| formula | symmetry | theory | total magnetic moment per atom [Bohr magnetons per atom] |
|---|---|---|---|
| Fe5Hf | P6/mmm, hexagonal | r2SCAN | 1.89 |